DFT results

We ran PBEsol on rutile hafnium oxide (P4$_{2}$/mnm) (+3% uniaxial strain along [110]) and found that its mean lateral strain ε$_{lat}$ is -0.368 %.
We ran PBEsol on InCuO (P2/c) (+4.5% uniaxial strain along [100]) (remark: doubtful) and found that its mean lateral strain ε$_{lat}$ is -2.080 %.
When Al$_{2}$NP (P3m1) (+1.2% uniaxial strain along [1-100]) is calculated with PBE, the mean lateral strain ε$_{lat}$ is -0.286 %.
We ran PBE+D3(BJ) on Nb$_{2}$Mo$_{2}$SSe$_{7}$ (P3m1) (-0.8% uniaxial strain along [1-100]) and found that its mean lateral strain ε$_{lat}$ is 0.170 %.